HCHO adsorbed on Si-terminated t-WSi2(112) / rev-vdW-DF2 (remark: this method missed its lab check on binding energies) / harmonic free energy of adsorption at 10 Pa (200 °C) -0.54 eV / harmonic free energy of adsorption at 10 Pa (300 °C) -0.28 eV / harmonic free energy of adsorption at 10 Pa (400 °C) -0.02 eV
AlHI2 adsorbed on IrAl(110) exposing both Al and Ir atoms / optB88-vdW//rev-vdW-DF2 (remark: the same calculation in rev-vdW-DF2 missed its lab check on binding energies; a bond is so stretched that an adsorbate may be little more than its pieces; some starts fell apart, so it may be short-lived) / harmonic free energy of adsorption at 10 Pa (200 °C) -1.86 eV / harmonic free energy of adsorption at 10 Pa (300 °C) -1.60 eV / harmonic free energy of adsorption at 10 Pa (400 °C) -1.33 eV
SiH2F2 on Si-terminated CoSi2(111) / r2SCAN+rVV10//rev-vdW-DF2 (remark: the same calculation in rev-vdW-DF2 missed its lab check on binding energies) / harmonic free energy of adsorption at 10 Pa (200 °C) 0.85 eV / harmonic free energy of adsorption at 10 Pa (300 °C) 1.06 eV / harmonic free energy of adsorption at 10 Pa (400 °C) 1.27 eV
SiHI3 on Si-terminated Mo3Si(110) / r2SCAN+rVV10//rev-vdW-DF2 (remark: the same calculation in rev-vdW-DF2 missed its lab check on binding energies) / harmonic free energy of adsorption at 10 Pa (200 °C) -0.87 eV / harmonic free energy of adsorption at 10 Pa (300 °C) -0.60 eV / harmonic free energy of adsorption at 10 Pa (400 °C) -0.34 eV
AlCl on Al-terminated Al3Ta(110) / RPBE//rev-vdW-DF2 (remark: the same calculation in rev-vdW-DF2 missed its lab check on binding energies; some starts fell apart, so it may be short-lived) / harmonic free energy of adsorption at 10 Pa (200 °C) 0.02 eV / harmonic free energy of adsorption at 10 Pa (300 °C) 0.25 eV / harmonic free energy of adsorption at 10 Pa (400 °C) 0.48 eV
CoCl2 adsorbed on CoAl(110) exposing both Al and Co atoms / rev-vdW-DF2 (remark: this method missed its lab check on binding energies) / harmonic free energy of adsorption at 10 Pa (200 °C) -1.72 eV / harmonic free energy of adsorption at 10 Pa (300 °C) -1.45 eV / harmonic free energy of adsorption at 10 Pa (400 °C) -1.18 eV
SiCl3CH3 on W(110) / optB88-vdW//rev-vdW-DF2 (remark: the same calculation in rev-vdW-DF2 missed its lab check on binding energies) / harmonic free energy of adsorption at 10 Pa (200 °C) 0.53 eV / harmonic free energy of adsorption at 10 Pa (300 °C) 0.77 eV / harmonic free energy of adsorption at 10 Pa (400 °C) 1.01 eV
cyclo[C(CH2)CHCHCHCH] adsorbate on the Si-terminated PtSi(011) facet (axes b < a < c) / optB88-vdW//rev-vdW-DF2 (remark: the same calculation in rev-vdW-DF2 missed its lab check on binding energies) / harmonic free energy of adsorption at 10 Pa (200 °C) -1.33 eV / harmonic free energy of adsorption at 10 Pa (300 °C) -1.05 eV / harmonic free energy of adsorption at 10 Pa (400 °C) -0.76 eV
Al(CH3)Cl2 adsorbed on Al-terminated θ-CuAl2(001) / RPBE//rev-vdW-DF2 (remark: the same calculation in rev-vdW-DF2 missed its lab check on binding energies) / harmonic free energy of adsorption at 10 Pa (200 °C) 0.37 eV / harmonic free energy of adsorption at 10 Pa (300 °C) 0.63 eV / harmonic free energy of adsorption at 10 Pa (400 °C) 0.89 eV
CH3 on Si-terminated NiSi2(111) / r2SCAN+rVV10//rev-vdW-DF2 (remark: the same calculation in rev-vdW-DF2 missed its lab check on binding energies) / harmonic free energy of adsorption at 10 Pa (200 °C) -1.45 eV / harmonic free energy of adsorption at 10 Pa (300 °C) -1.21 eV / harmonic free energy of adsorption at 10 Pa (400 °C) -0.98 eV
H2O adsorbed on Si-terminated MnP-type RhSi(011) (axes b < a < c) / optB88-vdW//rev-vdW-DF2 (remark: the same calculation in rev-vdW-DF2 missed its lab check on binding energies) / harmonic free energy of adsorption at 10 Pa (200 °C) 0.47 eV / harmonic free energy of adsorption at 10 Pa (300 °C) 0.69 eV / harmonic free energy of adsorption at 10 Pa (400 °C) 0.91 eV
BH2OC(CH3)(CHC(CH3)(O))(ads) on Mo(110) / r2SCAN+rVV10//rev-vdW-DF2 (remark: the same calculation in rev-vdW-DF2 missed its lab check on binding energies) / harmonic free energy of adsorption at 10 Pa (200 °C) -2.43 eV / harmonic free energy of adsorption at 10 Pa (300 °C) -2.10 eV / harmonic free energy of adsorption at 10 Pa (400 °C) -1.78 eV
AlH2I adsorbed on Al/Sc-terminated Al3Sc(111) / r2SCAN+rVV10//rev-vdW-DF2 (remark: the same calculation in rev-vdW-DF2 missed its lab check on binding energies; some starts fell apart, so it may be short-lived) / harmonic free energy of adsorption at 10 Pa (200 °C) -0.79 eV / harmonic free energy of adsorption at 10 Pa (300 °C) -0.54 eV / harmonic free energy of adsorption at 10 Pa (400 °C) -0.28 eV
SiH3F(ads) on Si-terminated TiSi2(111), C54 phase / optB88-vdW//rev-vdW-DF2 (remark: the same calculation in rev-vdW-DF2 missed its lab check on binding energies; some starts fell apart, so it may be short-lived) / harmonic free energy of adsorption at 10 Pa (200 °C) 0.74 eV / harmonic free energy of adsorption at 10 Pa (300 °C) 0.97 eV / harmonic free energy of adsorption at 10 Pa (400 °C) 1.20 eV
BH2F on Rh(211) / r2SCAN+rVV10//rev-vdW-DF2 (remark: the same calculation in rev-vdW-DF2 missed its lab check on binding energies; some starts fell apart, so it may be short-lived; the slab's lower magnetic state isn't used) / harmonic free energy of adsorption at 10 Pa (200 °C) -1.31 eV / harmonic free energy of adsorption at 10 Pa (300 °C) -1.06 eV / harmonic free energy of adsorption at 10 Pa (400 °C) -0.83 eV
Ru(CO)4 on Ru(0001) / r2SCAN+rVV10//rev-vdW-DF2 (remark: the same calculation in rev-vdW-DF2 missed its lab check on binding energies; some starts fell apart, so it may be short-lived) / harmonic free energy of adsorption at 10 Pa (200 °C) -3.37 eV / harmonic free energy of adsorption at 10 Pa (300 °C) -3.05 eV / harmonic free energy of adsorption at 10 Pa (400 °C) -2.74 eV
CH3I adsorbed on CoSi(100) exposing both Co and Si atoms / r2SCAN+rVV10//rev-vdW-DF2 (remark: the same calculation in rev-vdW-DF2 missed its lab check on binding energies; the slab's lower magnetic state isn't used) / harmonic free energy of adsorption at 10 Pa (200 °C) -0.01 eV / harmonic free energy of adsorption at 10 Pa (300 °C) 0.22 eV / harmonic free energy of adsorption at 10 Pa (400 °C) 0.44 eV
adsorbed Ni(CO)4 on Ni–Si-terminated NiSi(010) (lattice constants ordered b < a < c) / rev-vdW-DF2 (remark: this method missed its lab check on binding energies) / harmonic free energy of adsorption at 10 Pa (200 °C) -0.16 eV / harmonic free energy of adsorption at 10 Pa (300 °C) 0.13 eV / harmonic free energy of adsorption at 10 Pa (400 °C) 0.43 eV
Zn(C2H5)Cl on Ir(111) / RPBE//rev-vdW-DF2 (remark: the same calculation in rev-vdW-DF2 missed its lab check on binding energies; a bond is so stretched that an adsorbate may be little more than its pieces; some starts fell apart, so it may be short-lived) / harmonic free energy of adsorption at 10 Pa (200 °C) 0.63 eV / harmonic free energy of adsorption at 10 Pa (300 °C) 0.86 eV / harmonic free energy of adsorption at 10 Pa (400 °C) 1.10 eV
NO adsorbed on Si-terminated t-MoSi2(112) / optB88-vdW//rev-vdW-DF2 (remark: the same calculation in rev-vdW-DF2 missed its lab check on binding energies; the surface itself rearranges) / harmonic free energy of adsorption at 10 Pa (200 °C) -1.31 eV / harmonic free energy of adsorption at 10 Pa (300 °C) -1.04 eV / harmonic free energy of adsorption at 10 Pa (400 °C) -0.78 eV
CH3CCH adsorbed on Al/Rh-terminated RhAl(110) / r2SCAN+rVV10//rev-vdW-DF2 (remark: the same calculation in rev-vdW-DF2 missed its lab check on binding energies) / harmonic free energy of adsorption at 10 Pa (200 °C) -1.28 eV / harmonic free energy of adsorption at 10 Pa (300 °C) -1.02 eV / harmonic free energy of adsorption at 10 Pa (400 °C) -0.75 eV
PH3 adsorbed on δ-Ni2Si(100) (b < a < c setting) with Ni termination / optB88-vdW//rev-vdW-DF2 (remark: the same calculation in rev-vdW-DF2 missed its lab check on binding energies) / harmonic free energy of adsorption at 10 Pa (200 °C) -0.36 eV / harmonic free energy of adsorption at 10 Pa (300 °C) -0.14 eV / harmonic free energy of adsorption at 10 Pa (400 °C) 0.07 eV
CH2CHCCH* on the Mo/N-terminated β-Mo2N(001) surface / RPBE//rev-vdW-DF2 (remark: the same calculation in rev-vdW-DF2 missed its lab check on binding energies; the program warned about an electronic state) / harmonic free energy of adsorption at 10 Pa (200 °C) -0.78 eV / harmonic free energy of adsorption at 10 Pa (300 °C) -0.48 eV / harmonic free energy of adsorption at 10 Pa (400 °C) -0.18 eV
H2O on Al-terminated RuAl(100) / RPBE//rev-vdW-DF2 (remark: the same calculation in rev-vdW-DF2 missed its lab check on binding energies) / harmonic free energy of adsorption at 10 Pa (200 °C) 0.81 eV / harmonic free energy of adsorption at 10 Pa (300 °C) 1.02 eV / harmonic free energy of adsorption at 10 Pa (400 °C) 1.24 eV
HCN adsorbed on Ti5Si3(0001) exposing both Si and Ti atoms / optB88-vdW//rev-vdW-DF2 (remark: the same calculation in rev-vdW-DF2 missed its lab check on binding energies; its magnetic state may differ from rev-vdW-DF2's; the program warned about an electronic state) / harmonic free energy of adsorption at 10 Pa (200 °C) -2.78 eV / harmonic free energy of adsorption at 10 Pa (300 °C) -2.51 eV / harmonic free energy of adsorption at 10 Pa (400 °C) -2.25 eV
CH3I on Co(0001) / optB88-vdW//rev-vdW-DF2 (remark: the same calculation in rev-vdW-DF2 missed its lab check on binding energies) / harmonic free energy of adsorption at 10 Pa (200 °C) 0.16 eV / harmonic free energy of adsorption at 10 Pa (300 °C) 0.38 eV / harmonic free energy of adsorption at 10 Pa (400 °C) 0.59 eV
Si-terminated IrSi(011) slab (axes b < a < c) carrying adsorbed SiF2I2 / rev-vdW-DF2 (remark: this method missed its lab check on binding energies) / harmonic free energy of adsorption at 10 Pa (200 °C) 0.68 eV / harmonic free energy of adsorption at 10 Pa (300 °C) 0.94 eV / harmonic free energy of adsorption at 10 Pa (400 °C) 1.20 eV
atomic F adsorbed on Si-terminated NbSi2(10-12) / rev-vdW-DF2 (remark: this method missed its lab check on binding energies) / harmonic free energy of adsorption at 10 Pa (200 °C) -4.12 eV / harmonic free energy of adsorption at 10 Pa (300 °C) -3.91 eV / harmonic free energy of adsorption at 10 Pa (400 °C) -3.70 eV
AlI3 adsorbed on NiAl(110) exposing both Al and Ni atoms / optB88-vdW//rev-vdW-DF2 (remark: the same calculation in rev-vdW-DF2 missed its lab check on binding energies) / harmonic free energy of adsorption at 10 Pa (200 °C) -0.74 eV / harmonic free energy of adsorption at 10 Pa (300 °C) -0.47 eV / harmonic free energy of adsorption at 10 Pa (400 °C) -0.22 eV
SiBr3CH3 adsorbed on Si-terminated TiSi(210) (axes b < c < a) / r2SCAN+rVV10//rev-vdW-DF2 (remark: the same calculation in rev-vdW-DF2 missed its lab check on binding energies) / harmonic free energy of adsorption at 10 Pa (200 °C) 0.51 eV / harmonic free energy of adsorption at 10 Pa (300 °C) 0.76 eV / harmonic free energy of adsorption at 10 Pa (400 °C) 1.01 eV